First-principles data

PBEsol predicts that AlScN<sub>2</sub> [P3m1] has an effective mass of electrons of 1.04 mₑ.
GFN1-xTB (tight binding) predicts that Mo<sub>3</sub>WS<sub>6</sub>Se<sub>2</sub> [Cm] (+4.5% biaxial strain parallel to (100), zero out-of-plane strain) (remark: doubtful: it relaxed to a cell whose proportions differ from the given one's by over 8%) has an effective mass of electrons of 0.81 mₑ.
PBE gives Al<sub>2</sub>LaBO<sub>6</sub> [R32] an effective mass of electrons of 0.44 mₑ.
PBE gives NbTaLi<sub>2</sub>O<sub>6</sub> [R3] (remark: doubtful) an effective mass of electrons of 1.43 mₑ.
PBE predicts that SnBaP<sub>2</sub>O<sub>8</sub> [C2/m] (uniaxial strain ε = -4.5% along [010]) has an effective mass of electrons of 0.69 mₑ.
WC gives Nb<sub>2</sub>MgLi<sub>2</sub>O<sub>7</sub> [I4/mmm] an effective mass of electrons of 0.42 mₑ.
optB88-vdW gives ScInN2 [P4/mmm] (-1.5% uniaxial strain along [001]) (remark: doubtful: the gap is so narrow that the bands may be inverted) an effective mass of electrons of 0.08 mₑ.
GLLB-SC predicts that AlGa<sub>2</sub>ScO<sub>6</sub> [Cm] (under an applied pressure of 10 GPa) has an effective mass of electrons of 0.40 mₑ.
r²SCAN predicts that Ni<sub>3</sub>Pd<sub>3</sub>Rb<sub>4</sub>S<sub>8</sub> [C2] (-1% isotropic strain within the (001) plane) has an effective mass of electrons of 1.12 mₑ.
r2SCAN+rVV10 gives a sheet of VSeTe (+2% uniaxial strain along a shortest lattice vector) an effective mass of electrons of 0.80 mₑ.
PBE gives NaLiSi2 [C2/c] (remark: doubtful) an effective mass of electrons of 0.60 mₑ.
PBEsol predicts that SnLi<sub>3</sub>C<sub>2</sub> [Imm2] (remark: doubtful: the gap is so narrow that the bands may be inverted) has an effective mass of electrons of 0.86 mₑ.